Simulation summary

* Al2InB3N6 (space group Cm): DFT-PBE (remark: doubtful: it includes the strain energy of another functional's geometry) energy of mixing from AlBN2 and InBN2 in the Cm structure 5.982 meV/atom